Computed values

RPBE run on Zn₂InSb₅ [Cm], (110) face (remark: perhaps lowered by a distortion) finished: surface energy = 0.18 J/m²